Calculated properties

At the r²SCAN level, tetragonal V4WMo5 (space group P4/mmm, tetragonal) shows a heat of formation of -0.12 eV per atom.
At the r²SCAN level, tetragonal Ti2RuIr (space group P4/mmm, tetragonal) shows a heat of formation of -0.86 eV per atom.
At the r2SCAN+rVV10 level, Dy4Po3S4 (space group C2/m) shows a heat of formation of -1.90 eV per atom.
At the r²SCAN level, hexagonal Zr5NiAs3 (space group P63/mcm, hexagonal) shows a heat of formation of -1.00 eV per atom.